DFT results

* ScB3 (P6/mmm, #191): r²SCAN rigidity modulus 126 GPa, Young's modulus (Y) 299 GPa
* SrIn2P2 (P63/mmc, #194): r²SCAN+rVV10 rigidity modulus 38 GPa, Young's modulus (Y) 94 GPa
* Lu2Ge2O7 (C2/m, #12): r²SCAN rigidity modulus 56 GPa, Young's modulus (Y) 148 GPa
* Ba2WO5 (P4mm): r²SCAN rigidity modulus 26 GPa, Young's modulus (Y) 66 GPa
* cubic perovskite BaNbO3 (Pm-3m, #221): r²SCAN rigidity modulus 100 GPa, Young's modulus (Y) 253 GPa
* YBi7Mo4O24 (P1): r²SCAN rigidity modulus 44 GPa, Young's modulus (Y) 104 GPa
* Ta2AgB3 (Pmmn, #59): r²SCAN+rVV10 rigidity modulus 143 GPa, Young's modulus (Y) 354 GPa
* HfBeSi (I41md, #109): r²SCAN+rVV10 rigidity modulus 124 GPa, Young's modulus (Y) 293 GPa
* Mg2TiO3 (P-3m1, #164): r²SCAN+U rigidity modulus 124 GPa, Young's modulus (Y) 296 GPa
* Bi2P3N7 (P-421m, #113): r²SCAN rigidity modulus 98 GPa, Young's modulus (Y) 239 GPa
* SmMg3Bi (P4/nmm): PBEsol rigidity modulus 17 GPa, Young's modulus (Y) 45 GPa
* LiLuFeH6 (F-43m, #216): r²SCAN rigidity modulus 61 GPa, Young's modulus (Y) 147 GPa